{"formula": "Y3IrPd2Al3", "sg": "P-62m", "xc": "PBEsol", "average volume per atom [Å³ per atom]": 19.2}